With DFT-PBEsol, we obtain for the (010) surface of Zr3Zn4In2 (C2/m) (8.8 Å film) a near-Fermi-level density of states (DOS, window half-width ≈ 0.2 eV) of 0.804 states/eV per atom.
Calculations on ZnCaSr4(101) (P4/mmm, no. 123) (t_film = 11.5 Å) with DFT-PBEsol yield a near-Fermi-level density of states (DOS, window half-width ≈ 0.2 eV) of 1.430 states/eV per atom.